First-principles data

- TaFeP (Pnma, no. 62), relaxed using the r2SCAN functional, b the shortest axis and c the longest: r²SCAN a-axis ρ₀λ figure of merit in the constant-mean-free-path approximation 48.3 ×10⁻¹⁶ Ω m², resistivity–mean free path product for transport along b, constant-λ approximation 30.8 ×10⁻¹⁶ Ω m², ρ₀λ product along c (constant mean free path approximation) 39.6 ×10⁻¹⁶ Ω m², resistivity times electron mean free path (same λ for all states, from the directional mean of the conductivity) 38.3 ×10⁻¹⁶ Ω m²
- gas-phase dissociation Al(nBu)Cl2 → Al(nBu)Cl + Cl: CCSD(T)//ωB97X-D3(BJ) (remark: not checked against measurements) D_0 5.13 eV